With PBEsol, we obtain for Mg4O8SiZr (C2/m) an electron band mass of 0.48 m_e.
Calculations on L12 Ag3Au (using the MgAg3 cell parameters) with PBE+SOC (remark: doubtful) yield an average band velocity magnitude at E_F of 10.22 10⁵ m/s.
With PBEsol, we obtain for Cd3STe2 (P3m1) a G_H of 14.64 GPa, an E_Hill of 39.69 GPa, a c11 of 69.02 GPa, a c12 of 34.83 GPa, a c13 of 31.99 GPa and a c33 of 75.76 GPa.
Calculations on pyrochlore Hf2O7Y2 (ε_[110] = -1%, uniaxial) with PBE yield an elastic strain energy of 1.063 meV/atom and an applied uniaxial stress (σ > 0 for tension) of -2.428 GPa.
With WC, we obtain for ScFe2 (Fd-3m) an electronic density of states near the Fermi level (within about 0.2 eV) of 0.724 states/eV per atom, a spin polarization near E_F of 16.04 % and a highest spin magnetic moment among all atomic sites of 1.547 μ_B.
With r2SCAN, we obtain for AsGa2I (P3m1) (using the Ga2PI cell parameters) (remark: doubtful) an electronic density of states near the Fermi level (within about 0.4 eV) of 0.207 states/eV per atom.
With PBEsol, we obtain for Mg3SbBi (P3m1) (+0.8% biaxial strain in the (0001) plane) (remark: without LO-TO splitting) a highest optical phonon frequency at Γ of 237 cm-1.
Calculations on a sheet of La2GeBr2 (+1.6% biaxial strain in its plane) with r2SCAN yield a CBM depth below vacuum of 4.09 eV.